Computed values

crystal	system	theory	remark	bulk-averaged out-of-plane polar cation–anion offset Δz_bulk [Å]
SrVO3(001)/wz-GaN(0001)/SrVO3(001) heterostructure in short circuit with VO2 electrode termination at both interfaces	8 cation planes thick, cubic perovskite SrVO3 strained to fit the film, abrupt single-domain model	r²SCAN+rVV10	not checked against measurements	0.64